First-principles data

We ran scalar-relativistic r2SCAN on an isolated N⁰–Ta⁰ atom pair (lab energies for N on stationary Ta, classical scattering off the repulsive wall of the lowest electronic state found) (remark: not checked against measurements) and found that its nuclear stopping cross section (at 108 eV) is 37.7 eV Å², its nuclear stopping cross section (at 323 eV) is 70.9 eV Å², its nuclear stopping cross section (at 1077 eV) is 122 eV Å² and its nuclear stopping cross section (at 3232 eV) is 175 eV Å².
When an isolated Ca⁰–Re⁰ atom pair (lab energies for Ca on stationary Re, classical scattering off the repulsive wall of the lowest electronic state found) is calculated with scalar-relativistic r2SCAN (remark: not checked against measurements), the nuclear stopping cross section (at 122 eV) is 147 eV Å², the nuclear stopping cross section (at 365 eV) is 280 eV Å², the nuclear stopping cross section (at 1215 eV) is 520 eV Å² and the nuclear stopping cross section (at 3646 eV) is 820 eV Å².
We ran scalar-relativistic r2SCAN on an isolated Sc⁰–I⁰ atom pair (lab energies for Sc on stationary I, classical scattering off the repulsive wall of the lowest electronic state found) (remark: not checked against measurements) and found that its nuclear stopping cross section (at 135 eV) is 260 eV Å², its nuclear stopping cross section (at 406 eV) is 464 eV Å², its nuclear stopping cross section (at 1354 eV) is 772 eV Å² and its nuclear stopping cross section (at 4063 eV) is 1170 eV Å².
We ran scalar-relativistic r2SCAN on an isolated P⁰–Ti⁰ atom pair (lab energies for Ti on stationary P, classical scattering off the repulsive wall of the lowest electronic state found) (remark: not checked against measurements) and found that its nuclear stopping cross section (at 255 eV) is 384 eV Å², its nuclear stopping cross section (at 764 eV) is 685 eV Å², its nuclear stopping cross section (at 2545 eV) is 1030 eV Å² and its nuclear stopping cross section (at 7636 eV) is 1370 eV Å².
When an isolated pair of neutral Y and Cd atoms (lowest electronic state found, classical scattering by the repulsive part of the potential, Cd striking Y at rest, by laboratory energy) is calculated with scalar-relativistic r2SCAN (remark: not checked against measurements), the nuclear stopping cross section (at 226 eV) is 565 eV Å², the nuclear stopping cross section (at 679 eV) is 1060 eV Å², the nuclear stopping cross section (at 2264 eV) is 2010 eV Å² and the nuclear stopping cross section (at 6793 eV) is 3200 eV Å².
We ran scalar-relativistic r2SCAN on an isolated V⁰–Pt⁰ atom pair (lab energies for Pt on stationary V, classical scattering off the repulsive wall of the lowest electronic state found) (remark: not checked against measurements) and found that its nuclear stopping cross section (at 483 eV) is 651 eV Å², its nuclear stopping cross section (at 1449 eV) is 1280 eV Å², its nuclear stopping cross section (at 4830 eV) is 2470 eV Å² and its nuclear stopping cross section (at 14489 eV) is 4030 eV Å².
We ran scalar-relativistic r2SCAN on an isolated Sr⁰–Tl⁰ atom pair (lab energies for Tl on stationary Sr, classical scattering off the repulsive wall of the lowest electronic state found) (remark: not checked against measurements) and found that its nuclear stopping cross section (at 333 eV) is 790 eV Å², its nuclear stopping cross section (at 1000 eV) is 1490 eV Å², its nuclear stopping cross section (at 3333 eV) is 2830 eV Å² and its nuclear stopping cross section (at 9998 eV) is 4640 eV Å².
We ran scalar-relativistic r2SCAN on an isolated pair of neutral Zn and Ag atoms (lowest electronic state found, classical scattering by the repulsive part of the potential, Ag striking Zn at rest, by laboratory energy) (remark: not checked against measurements) and found that its nuclear stopping cross section (at 265 eV) is 542 eV Å², its nuclear stopping cross section (at 795 eV) is 1030 eV Å², its nuclear stopping cross section (at 2650 eV) is 1850 eV Å² and its nuclear stopping cross section (at 7950 eV) is 2990 eV Å².
We ran scalar-relativistic r2SCAN on an isolated Cl⁰–Cr⁰ atom pair (lab energies for Cl on stationary Cr, classical scattering off the repulsive wall of the lowest electronic state found) (remark: not checked against measurements) and found that its nuclear stopping cross section (at 168 eV) is 255 eV Å², its nuclear stopping cross section (at 505 eV) is 453 eV Å², its nuclear stopping cross section (at 1682 eV) is 747 eV Å² and its nuclear stopping cross section (at 5045 eV) is 1020 eV Å².
When an isolated Hf⁰–W⁰ atom pair (lab energies for W on stationary Hf, classical scattering off the repulsive wall of the lowest electronic state found) is calculated with scalar-relativistic r2SCAN (remark: not checked against measurements), the nuclear stopping cross section (at 203 eV) is 500 eV Å², the nuclear stopping cross section (at 609 eV) is 1030 eV Å², the nuclear stopping cross section (at 2030 eV) is 2110 eV Å² and the nuclear stopping cross section (at 6090 eV) is 3790 eV Å².
We ran scalar-relativistic r2SCAN on an isolated S⁰–Kr⁰ atom pair (lab energies for Kr on stationary S, classical scattering off the repulsive wall of the lowest electronic state found) (remark: not checked against measurements) and found that its nuclear stopping cross section (at 361 eV) is 573 eV Å², its nuclear stopping cross section (at 1084 eV) is 1010 eV Å², its nuclear stopping cross section (at 3614 eV) is 1600 eV Å² and its nuclear stopping cross section (at 10841 eV) is 2270 eV Å².
When an isolated Sr⁰–Nb⁰ atom pair (lab energies for Nb on stationary Sr, classical scattering off the repulsive wall of the lowest electronic state found) is calculated with scalar-relativistic r2SCAN (remark: not checked against measurements), the nuclear stopping cross section (at 206 eV) is 505 eV Å², the nuclear stopping cross section (at 618 eV) is 956 eV Å², the nuclear stopping cross section (at 2060 eV) is 1700 eV Å² and the nuclear stopping cross section (at 6181 eV) is 2650 eV Å².
We ran scalar-relativistic r2SCAN on an isolated pair of neutral Cl and Ir atoms (lowest electronic state found, classical scattering by the repulsive part of the potential, Cl striking Ir at rest, by laboratory energy) (remark: not checked against measurements) and found that its nuclear stopping cross section (at 118 eV) is 125 eV Å², its nuclear stopping cross section (at 355 eV) is 241 eV Å², its nuclear stopping cross section (at 1184 eV) is 440 eV Å² and its nuclear stopping cross section (at 3553 eV) is 679 eV Å².
When an isolated C⁰–Pb⁰ atom pair (lab energies for Pb on stationary C, classical scattering off the repulsive wall of the lowest electronic state found) is calculated with scalar-relativistic r2SCAN (remark: not checked against measurements), the nuclear stopping cross section (at 1825 eV) is 564 eV Å², the nuclear stopping cross section (at 5475 eV) is 1000 eV Å², the nuclear stopping cross section (at 18251 eV) is 1670 eV Å² and the nuclear stopping cross section (at 54753 eV) is 2320 eV Å².
When an isolated Co⁰–Se⁰ atom pair (lab energies for Se on stationary Co, classical scattering off the repulsive wall of the lowest electronic state found) is calculated with scalar-relativistic r2SCAN (remark: not checked against measurements), the nuclear stopping cross section (at 234 eV) is 413 eV Å², the nuclear stopping cross section (at 702 eV) is 794 eV Å², the nuclear stopping cross section (at 2340 eV) is 1440 eV Å² and the nuclear stopping cross section (at 7020 eV) is 2170 eV Å².
When an isolated Rb⁰–Mo⁰ atom pair (lab energies for Mo on stationary Rb, classical scattering off the repulsive wall of the lowest electronic state found) is calculated with scalar-relativistic r2SCAN (remark: not checked against measurements), the nuclear stopping cross section (at 212 eV) is 518 eV Å², the nuclear stopping cross section (at 637 eV) is 975 eV Å², the nuclear stopping cross section (at 2123 eV) is 1740 eV Å² and the nuclear stopping cross section (at 6368 eV) is 2710 eV Å².
When an isolated K⁰–W⁰ atom pair (lab energies for W on stationary K, classical scattering off the repulsive wall of the lowest electronic state found) is calculated with scalar-relativistic r2SCAN (remark: not checked against measurements), the nuclear stopping cross section (at 570 eV) is 708 eV Å², the nuclear stopping cross section (at 1711 eV) is 1310 eV Å², the nuclear stopping cross section (at 5702 eV) is 2360 eV Å² and the nuclear stopping cross section (at 17106 eV) is 3680 eV Å².
When an isolated pair of neutral Nb and Au atoms (lowest electronic state found, classical scattering by the repulsive part of the potential, Au striking Nb at rest, by laboratory energy) is calculated with scalar-relativistic r2SCAN (remark: not checked against measurements), the nuclear stopping cross section (at 312 eV) is 700 eV Å², the nuclear stopping cross section (at 936 eV) is 1390 eV Å², the nuclear stopping cross section (at 3120 eV) is 2730 eV Å² and the nuclear stopping cross section (at 9360 eV) is 4560 eV Å².
When an isolated P⁰–Co⁰ atom pair (lab energies for Co on stationary P, classical scattering off the repulsive wall of the lowest electronic state found) is calculated with scalar-relativistic r2SCAN (remark: not checked against measurements), the nuclear stopping cross section (at 290 eV) is 370 eV Å², the nuclear stopping cross section (at 871 eV) is 686 eV Å², the nuclear stopping cross section (at 2903 eV) is 1160 eV Å² and the nuclear stopping cross section (at 8708 eV) is 1610 eV Å².
We ran scalar-relativistic r2SCAN on an isolated pair of neutral Zr and Cs atoms (lowest electronic state found, classical scattering by the repulsive part of the potential, Zr striking Cs at rest, by laboratory energy) (remark: not checked against measurements) and found that its nuclear stopping cross section (at 169 eV) is 483 eV Å², its nuclear stopping cross section (at 506 eV) is 889 eV Å², its nuclear stopping cross section (at 1686 eV) is 1580 eV Å² and its nuclear stopping cross section (at 5059 eV) is 2530 eV Å².
We ran scalar-relativistic r2SCAN on an isolated pair of neutral Mn and La atoms (lowest electronic state found, classical scattering by the repulsive part of the potential, La striking Mn at rest, by laboratory energy) (remark: not checked against measurements) and found that its nuclear stopping cross section (at 353 eV) is 577 eV Å², its nuclear stopping cross section (at 1059 eV) is 1140 eV Å², its nuclear stopping cross section (at 3528 eV) is 2140 eV Å² and its nuclear stopping cross section (at 10585 eV) is 3410 eV Å².
When an isolated Te⁰–Lu⁰ atom pair (lab energies for Lu on stationary Te, classical scattering off the repulsive wall of the lowest electronic state found) is calculated with scalar-relativistic r2SCAN (remark: not checked against measurements), the nuclear stopping cross section (at 237 eV) is 656 eV Å², the nuclear stopping cross section (at 711 eV) is 1250 eV Å², the nuclear stopping cross section (at 2371 eV) is 2370 eV Å² and the nuclear stopping cross section (at 7114 eV) is 4000 eV Å².
When an isolated Cd⁰–Os⁰ atom pair (lab energies for Os on stationary Cd, classical scattering off the repulsive wall of the lowest electronic state found) is calculated with scalar-relativistic r2SCAN (remark: not checked against measurements), the nuclear stopping cross section (at 269 eV) is 683 eV Å², the nuclear stopping cross section (at 808 eV) is 1330 eV Å², the nuclear stopping cross section (at 2692 eV) is 2580 eV Å² and the nuclear stopping cross section (at 8077 eV) is 4400 eV Å².
When an isolated Al⁰–Ge⁰ atom pair (lab energies for Ge on stationary Al, classical scattering off the repulsive wall of the lowest electronic state found) is calculated with scalar-relativistic r2SCAN (remark: not checked against measurements), the nuclear stopping cross section (at 369 eV) is 450 eV Å², the nuclear stopping cross section (at 1108 eV) is 787 eV Å², the nuclear stopping cross section (at 3692 eV) is 1320 eV Å² and the nuclear stopping cross section (at 11076 eV) is 1820 eV Å².